Calculated properties

Calculations on CoFeScO₄ [R3m] with r2SCAN+U yield a bulk elastic modulus of 177 GPa.

Calculations on a (011)-oriented surface of LiTaNb₂N₄ [Pmma] with r²SCAN yield a specific surface energy of 2.2 J/m2.

Calculations on Sr₄Mn₂NCl₉ [P4̄2₁m] with r2SCAN+U+rVV10 yield an average volume per atom of 26 Å³/atom.

With r²SCAN, we obtain for CaCu5-type LaCo₅ a ΔE_f of 0.0 eV atom⁻¹.

Calculations on Y₂Se₃ [Immm] (nonmagnetic calculation) with r2SCAN+rVV10 yield a D_calc of 4.77 g/cc and a cohesive energy of 5.54 eV atom⁻¹. Measurements on Y2Se3 (Fddd) find a density of 5.13 g/cm³.

Calculations on Mo₂Mn₃Si [P6₃/mmc] with GGA-PBEsol yield an average volume per atom of 12 Å³/atom.

Calculations on SrNb [P4/nmm] with r²SCAN yield a site magnetic moment (max.) of 0.30 μB, a μ_0M_s of 0.00 T and an unsigned degree of spin polarisation at E_F of 10 %.

With r²SCAN, we obtain for Zr₅O₃ [Cmc2₁] a D_calc of 6.91 g/cc, a decomposition energy (negative if stable) of 18 meV per atom, a cohesive energy of 6.82 eV atom⁻¹ and a DOS at E_F of 0.30 per eV per atom.

With r²SCAN, we obtain for SrW5Si3 [P4/nmm] an average volume per atom of 17 Å³/atom.

Calculations on Cu₂Ga₂O₅ [Cmc2₁] with r²SCAN yield a site magnetic moment (max.) of 0.67 μB, a μ_0M_s of 0.00 T and an energy of the lowest non-ferromagnetic order relative to the ferromagnetic state of -4 meV per magnetic atom.

Calculations on Ni₂Sc₂O₅ [P2₁/c] with r2SCAN+U yield a magnetic moment per atom of 0.0 μB/atom.

With r2SCAN+rVV10, we obtain for a (001)-oriented surface of Ru₂OBr₂Cl₄ [C2/m] a specific surface energy of 0.1 J/m2.

With r²SCAN, we obtain for a (210)-oriented surface of NaFeAlH₆ [F4̄3m] (nonmagnetic calculation) (remark: may be polar) a specific surface energy of 0.2 J/m2.

Calculations on Ti2OsTe4 [Cm] with r2SCAN+rVV10 yield a D_calc of 8.04 g/cc, a cohesive energy of 4.57 eV atom⁻¹ and a DOS at E_F of 0.163 per eV per atom.

With r2SCAN+rVV10, we obtain for Cu₂SnO₅ [P2/c] a ΔE_f of -0.8 eV atom⁻¹.

Calculations on jacobsite (MnFe₂O₄) with r2SCAN+U yield a bulk elastic modulus of 172 GPa. In experiments on it, the bulk modulus is 185 GPa (spinel).

With r²SCAN, we obtain for K6Os3Nb3O12(BO3)4 [C2/m] a site magnetic moment (max.) of 1.19 μB, a μ_0M_s of 0.00 T and an energy of the lowest non-ferromagnetic order relative to the ferromagnetic state of -151 meV per magnetic atom.

Calculations on YThCo₂Sn₂ [P4/nmm] with r²SCAN yield a ΔE_f of -0.5 eV atom⁻¹.

With r2SCAN+rVV10, we obtain for ScVAsSe₂ [C2/m] a site magnetic moment (max.) of 1.87 μB, a μ_0M_s of 0.00 T, an unsigned degree of spin polarisation at E_F of 0.00 % and an energy of the lowest non-ferromagnetic order relative to the ferromagnetic state of -48 meV per magnetic atom.

Calculations on BaCu2O3 [I41/amd] with HSE yield a ΔE_f of -1.3 eV atom⁻¹.

With HSE, we obtain for Ge2ON2 [Cmc21] a calculated E_g^dir of 4.56 eV and a calculated band-gap energy (incl. SOC) of 4.43 eV.

Calculations on Cu₂Au₄O₃ [C2] with r²SCAN (remark: the magnetic order is undecided) yield a site magnetic moment (max.) of 0.92 μB, a μ_0M_s of 0.00 T, an unsigned degree of spin polarisation at E_F of 0.00 % and an energy of the lowest non-ferromagnetic order relative to the ferromagnetic state of -35 meV per magnetic atom.

Calculations on Ag3Sn6As [P21/m] with r²SCAN yield a D_calc of 6.50 g/cc, a decomposition energy (negative if stable) of 51 meV per atom, a cohesive energy of 3.07 eV atom⁻¹ and a DOS at E_F of 0.14 per eV per atom.

With r2SCAN+U, we obtain for BaYNiO4 [P-1] an average volume per atom of 13 Å³/atom.